Calculated properties

formula & symmetry & method & result \\
\hline
Y2Pt2Al & Immm & r2SCAN & average volume per atom 21 Å3/atom \\
Re2O5(SO4)2 & Pba2, No. 32 & r²SCAN+rVV10 & shear modulus 19.2 GPa; Young's modulus 45.0 GPa; Poisson's ratio 0.17; mass per unit volume 4.54 g/cm³; bulk modulus under hydrostatic loading 20.4 GPa; universal elastic anisotropy index 1.7 \\